According to DFT (PBE), the (11-20) facet of Bi1 Na6 Sb1 (space group P-6m2) (8.1 Å film) has a surface energy of 0.37 J/m2. At the WC level, the (11-20) facet of Ga1 In2 P2 Sb1 (space group P3m1) (4.3 Å film) (remark: doubtful: it includes the strain energy of another functional's geometry) shows a surface energy of 0.40 J/m2. At the WC level, the (110) surface of Fe2PtNi (space group Pmmm) (8.5 Å film) (remark: doubtful: it includes the strain energy of another functional's geometry) shows a surface energy of 2.40 J/m2. According to DFT-LDA, the (10-10) surface of δ-Ni2Al3 (space group P-3m1) (10.5 Å film) (remark: doubtful: it includes the strain energy of another functional's geometry) has a surface energy of 2.58 J/m2. At the PBE+D3 level, the (100) facet of caesium lead bromide (space group I4/mcm) (4.1 Å film) (remark: doubtful: it includes the strain energy of another functional's geometry) shows a surface energy of 0.30 J/m2. At the MACE-MPA-0 (machine-learned potential) level, the (110) facet of zincblende cadmium monosulfide (space group F-43m) (10.4 Å film) shows a surface energy of 0.33 J/m2. According to PET-MAD-S 1.6 (machine-learned potential), the (11-20) surface of SnCdTe2 (space group R-3m) (4.4 Å film) has a surface energy of 0.14 J/m2. At the PW91 level, the (100) facet of TaW intermetallic (space group Cmmm) (6.4 Å film) (remark: doubtful: it includes the strain energy of another functional's geometry) shows a surface energy of 3.52 J/m2. According to EAM (force field), the (010) facet of W3Mo intermetallic (space group P21/m) (6.7 Å film) has a surface energy of 2.46 J/m2. At the PET-OMat-S (machine-learned potential) level, the (001) surface of HfZrO4 (space group P21/c) (5.4 Å film) shows a surface energy of 1.20 J/m2. At the DFT (PBEsol) level, the (11-20) facet of Bi2 Se1 Te1 (space group R-3m) (4.7 Å film) shows a surface energy of 0.40 J/m2. According to DFT (PBE), the (100) facet of rutile iridium(IV) oxide (9.1 Å film) has a surface energy of 1.96 J/m2. At the DFT (PBEsol) level, the (100) surface of PdNiGe2 (space group Pmn21) (3.5 Å film) shows a surface energy of 1.29 J/m2. According to DFT (PBE), the (001) facet of S-phase MgCuAl2 (14.2 Å film) (remark: doubtful: it includes the strain energy of another functional's geometry) has a surface energy of 1.36 J/m2. At the DFT (PBE) level, the (110) surface of rock-salt LuSe (space group Fm-3m) (5.9 Å film) (remark: doubtful: it includes the strain energy of another functional's geometry) shows a surface energy of 0.74 J/m2. At the DFT (PBEsol) level, the (010) facet of titanium platinum silicide (TiPtSi2) (space group P21/m) (5.6 Å film) shows a surface energy of 1.94 J/m2.